DFT-PBEsol gives tetragonal Rh$_3$Al (#139) a density of states within about 0.4 eV of the Fermi level of 0.865 states/eV per atom.
DFT-PBEsol gives monoclinic Rb$_2$MnCu$_2$Te$_4$ (#12) a volume of 29 Å³/atom.